EAM (force field) gives the (110) surface of FeCo4 (space group I4/mmm) (5.3 Å film) a surface energy of 2.0 J/m².
Tersoff (force field) gives the (100) surface of SiC (space group Pmma) (6.0 Å film) a surface energy of 1.0 J/m². Experiment gives SiC (hexagonal, P63mc) a mean surface energy of 3 J/m².
DFT (PBE) predicts that the (110) surface of Ti2HfCN2 (space group I4/mmm) (4.4 Å film) has a surface energy of 1.4 J/m².
PET-OMat-S+D3(BJ) (machine-learned potential) predicts that corundum-type indium sesquioxide (10-11) (film thickness 9.2 Å) has a surface energy of 1.7 J/m².
DFT (PBEsol) gives the (001) surface of rock-salt ZrN (space group Fm-3m) (6.8 Å film) a surface energy of 1.6 J/m².
PET-OMat-S (machine-learned potential) gives L12 Zn3Mn (111) (space group Pm-3m) (film thickness 4.4 Å) (remark: not the ground state) a surface energy of 0.9 J/m².
DFT (PBE) gives the (11-20) surface of MgS2 (space group R-3m) (21.9 Å film) a surface energy of 0.6 J/m².
SevenNet-l3i5 (machine-learned potential) predicts that the (11-20) surface of AuCuSn2 (space group P-3m1) (6.3 Å film) has a surface energy of 0.6 J/m².